DFT results

Calculations on an F atom (bonded to 2 Hf of the surface) of reacted WF6 (split into F5H2NW (with NH2 from the slab, on Hf and O) and F (on Hf)) on aminated monoclinic HfO<sub>2</sub>(001) (bridging NH<sub>2</sub>: 3.8 nm⁻², bridging OH: 3.8 nm⁻²) (coverage = 0.95/nm2) with PBEsol ΔSCF on r2SCAN+rVV10 geometries (remark: its lab check passed, but had no case like this; the surface is metastable, as it has a lower form; other products may be lower) yield a F 1s binding energy (referenced to the vacuum level of the adsorbate-free surface, calibrated to one measured line) of 689.24 eV.